Simulation summary

- amorphous HfO2 surface with an OH density of 6.7 nm⁻², MoCl5 adsorbed on a full inhibitor layer of trimethoxy(propyl)silane (bound by Si(nPr)(OMe)3 + H* → SiC5H13O2* + CH4O; 2.5 per nm²), 1.19 nm² cell: r²SCAN+rVV10 (remark: not checked against measurements; one patch of a glass that a learned potential made) molecular E_ads, negative for exothermic adsorption -0.65 eV
- bare TiN(100), (ethylcyclopentadienyl)(pyrrolyl)ruthenium adsorbed on a full inhibitor layer of aniline (bound by aniline → C6H6N* + ½ H2; 4.5 per nm²), less one molecule per cell,, 1.78 nm² cell: rev-vdW-DF2//r²SCAN+rVV10 (remark: not checked against measurements) molecular E_ads, negative for exothermic adsorption -0.53 eV